Calculated properties

DFT (r2SCAN) gives intermetallic Mn24Fe5 (space group Fmm2) a ⟨V_Bader⟩(Mn) of 13.6 Å^3 and a ⟨V_Bader⟩(Fe) of 14.0 Å^3.
DFT (r2SCAN) gives thallium silver indium fluoride (Tl2AgInF6) (space group Fm-3m) a ⟨V_Bader⟩(Tl) of 29.4 Å^3, a ⟨V_Bader⟩(Ag) of 17.8 Å^3, a ⟨V_Bader⟩(In) of 10.8 Å^3 and a ⟨V_Bader⟩(F) of 14.7 Å^3.
r2SCAN+U gives RbPuF5 (space group P-1) a ⟨V_Bader⟩(Rb) of 25.7 Å^3, a ⟨V_Bader⟩(Pu) of 15.2 Å^3 and a ⟨V_Bader⟩(F) of 14.9 Å^3.
r2SCAN+rVV10 gives SrLa2GeN (space group P4/mmm) a ⟨V_Bader⟩(Sr) of 19.2 Å^3, a ⟨V_Bader⟩(La) of 24.7 Å^3, a ⟨V_Bader⟩(Ge) of 43.5 Å^3 and a ⟨V_Bader⟩(N) of 15.3 Å^3.
DFT (r2SCAN) predicts that strontium tungsten oxide (Sr3W2O9) (space group R-3c) has a ⟨V_Bader⟩(Sr) of 16.6 Å^3, a ⟨V_Bader⟩(W) of 8.7 Å^3 and a ⟨V_Bader⟩(O) of 13.3 Å^3.
DFT (r2SCAN) predicts that barium gallium silicide (BaGaSi) (space group P63/mmc) has a ⟨V_Bader⟩(Ba) of 28.8 Å^3, a ⟨V_Bader⟩(Ga) of 23.8 Å^3 and a ⟨V_Bader⟩(Si) of 27.5 Å^3.
DFT (r2SCAN) gives intermetallic Zn3In2Ga4 (space group Fmmm) a ⟨V_Bader⟩(Zn) of 16.8 Å^3, a ⟨V_Bader⟩(In) of 23.1 Å^3 and a ⟨V_Bader⟩(Ga) of 18.9 Å^3.
DFT (r2SCAN) predicts that Tl2CdP2O7 (space group C2/c) has a ⟨V_Bader⟩(Tl) of 26.5 Å^3, a ⟨V_Bader⟩(Cd) of 14.3 Å^3, a ⟨V_Bader⟩(P) of 2.8 Å^3 and a ⟨V_Bader⟩(O) of 14.7 Å^3.
r2SCAN+U predicts that manganese vanadium fluoride (MnVF4) (space group Cmmm) has a ⟨V_Bader⟩(Mn) of 10.1 Å^3, a ⟨V_Bader⟩(V) of 10.7 Å^3 and a ⟨V_Bader⟩(F) of 14.1 Å^3.
DFT (r2SCAN) predicts that molybdenum chromium nitride (MoCr3N) (space group Pm-3m) has a ⟨V_Bader⟩(Mo) of 17.4 Å^3, a ⟨V_Bader⟩(Cr) of 10.7 Å^3 and a ⟨V_Bader⟩(N) of 8.6 Å^3.
DFT (r2SCAN) predicts that La2S6O21 (space group P-1) has a ⟨V_Bader⟩(La) of 18.0 Å^3, a ⟨V_Bader⟩(S) of 3.7 Å^3 and a ⟨V_Bader⟩(O) of 16.1 Å^3.
DFT (r2SCAN) gives Cs3AgSi4 (space group Pmmn) a ⟨V_Bader⟩(Cs) of 41.6 Å^3, a ⟨V_Bader⟩(Ag) of 26.8 Å^3 and a ⟨V_Bader⟩(Si) of 33.2 Å^3.
r2SCAN+rVV10 predicts that C26H36N4O6 (space group P-1) has a ⟨V_Bader⟩(C) of 8.3 Å^3, a ⟨V_Bader⟩(H) of 6.0 Å^3, a ⟨V_Bader⟩(O) of 17.5 Å^3 and a ⟨V_Bader⟩(N) of 14.1 Å^3.
r2SCAN+rVV10 predicts that Ba4PN (space group P2/m) has a ⟨V_Bader⟩(Ba) of 44.5 Å^3, a ⟨V_Bader⟩(P) of 41.5 Å^3 and a ⟨V_Bader⟩(N) of 22.4 Å^3.
DFT (r2SCAN) gives Co2NiPt (space group I-4m2) a ⟨V_Bader⟩(Co) of 10.3 Å^3, a ⟨V_Bader⟩(Ni) of 10.5 Å^3 and a ⟨V_Bader⟩(Pt) of 17.1 Å^3.
DFT (r2SCAN) gives intermetallic Pt2InGa (space group P21/m) a ⟨V_Bader⟩(Pt) of 21.8 Å^3, a ⟨V_Bader⟩(In) of 17.3 Å^3 and a ⟨V_Bader⟩(Ga) of 12.2 Å^3.
DFT (r2SCAN) predicts that cadmium uranium osmium oxide (Cd2UOsO8) (space group Cmmm) has a ⟨V_Bader⟩(Cd) of 13.9 Å^3, a ⟨V_Bader⟩(U) of 14.7 Å^3, a ⟨V_Bader⟩(Os) of 10.5 Å^3 and a ⟨V_Bader⟩(O) of 13.5 Å^3.
DFT (r2SCAN) predicts that intermetallic Mg3Pd6Cu (space group P21/m) has a ⟨V_Bader⟩(Mg) of 5.4 Å^3, a ⟨V_Bader⟩(Pd) of 20.3 Å^3 and a ⟨V_Bader⟩(Cu) of 12.0 Å^3.
DFT (r2SCAN) gives intermetallic Ca2Mg3Zn4 (space group Cmce) a ⟨V_Bader⟩(Ca) of 15.8 Å^3, a ⟨V_Bader⟩(Mg) of 9.7 Å^3 and a ⟨V_Bader⟩(Zn) of 33.5 Å^3.
DFT (r2SCAN) predicts that lanthanum holmium palladium selenide (LaHoPdSe3) (space group P21/m) has a ⟨V_Bader⟩(La) of 21.8 Å^3, a ⟨V_Bader⟩(Ho) of 15.5 Å^3, a ⟨V_Bader⟩(Pd) of 19.4 Å^3 and a ⟨V_Bader⟩(Se) of 29.5 Å^3.
DFT (r2SCAN) predicts that intermetallic Y4MgIn2 (space group R-3m) has a ⟨V_Bader⟩(Y) of 21.8 Å^3, a ⟨V_Bader⟩(Mg) of 16.6 Å^3 and a ⟨V_Bader⟩(In) of 49.4 Å^3.
r2SCAN+rVV10 predicts that C8H5ClN2O6 (space group P-1) has a ⟨V_Bader⟩(C) of 8.7 Å^3, a ⟨V_Bader⟩(H) of 5.8 Å^3, a ⟨V_Bader⟩(O) of 16.1 Å^3, a ⟨V_Bader⟩(N) of 6.7 Å^3 and a ⟨V_Bader⟩(Cl) of 25.8 Å^3.
r2SCAN+rVV10 gives Pb7SeBr12 (space group R-3) a ⟨V_Bader⟩(Pb) of 25.2 Å^3, a ⟨V_Bader⟩(Se) of 33.2 Å^3 and a ⟨V_Bader⟩(Br) of 41.6 Å^3.
r2SCAN+rVV10 gives C16H22N2O5 (space group P1) a ⟨V_Bader⟩(C) of 8.5 Å^3, a ⟨V_Bader⟩(H) of 5.9 Å^3, a ⟨V_Bader⟩(O) of 16.4 Å^3 and a ⟨V_Bader⟩(N) of 13.6 Å^3.
DFT (r2SCAN) predicts that Li2CuH3 (space group C2/c) has a ⟨V_Bader⟩(Li) of 3.6 Å^3, a ⟨V_Bader⟩(Cu) of 16.4 Å^3 and a ⟨V_Bader⟩(H) of 9.6 Å^3.
r2SCAN+rVV10 gives yttrium gold telluride (YAuTe2) (space group Cc) a ⟨V_Bader⟩(Y) of 16.0 Å^3, a ⟨V_Bader⟩(Au) of 27.9 Å^3 and a ⟨V_Bader⟩(Te) of 38.4 Å^3.
DFT (r2SCAN) gives intermetallic YIr4Ga6 (space group P-6m2) a ⟨V_Bader⟩(Y) of 15.3 Å^3, a ⟨V_Bader⟩(Ir) of 21.9 Å^3 and a ⟨V_Bader⟩(Ga) of 12.8 Å^3.
r2SCAN+rVV10 gives rubidium sodium calcium chloride (RbNaCaCl4) (space group Imma) a ⟨V_Bader⟩(Rb) of 29.3 Å^3, a ⟨V_Bader⟩(Na) of 10.3 Å^3, a ⟨V_Bader⟩(Ca) of 13.3 Å^3 and a ⟨V_Bader⟩(Cl) of 37.9 Å^3.
DFT (r2SCAN) predicts that MgCr2Al10 (space group Cmcm) has a ⟨V_Bader⟩(Mg) of 7.0 Å^3, a ⟨V_Bader⟩(Cr) of 19.1 Å^3 and a ⟨V_Bader⟩(Al) of 16.7 Å^3.
DFT (r2SCAN) predicts that intermetallic Sc2NiGa (space group Fm-3m) has a ⟨V_Bader⟩(Sc) of 11.4 Å^3, a ⟨V_Bader⟩(Ni) of 21.8 Å^3 and a ⟨V_Bader⟩(Ga) of 24.3 Å^3.
DFT (r2SCAN) predicts that Li2Mg2IrAuIn2 (space group P-4m2) has a ⟨V_Bader⟩(Li) of 3.6 Å^3, a ⟨V_Bader⟩(Mg) of 6.5 Å^3, a ⟨V_Bader⟩(Ir) of 35.0 Å^3, a ⟨V_Bader⟩(Au) of 34.4 Å^3 and a ⟨V_Bader⟩(In) of 23.8 Å^3.
r2SCAN+rVV10 predicts that Pt2SbTe (space group R3m) has a ⟨V_Bader⟩(Pt) of 20.3 Å^3, a ⟨V_Bader⟩(Sb) of 23.4 Å^3 and a ⟨V_Bader⟩(Te) of 25.7 Å^3.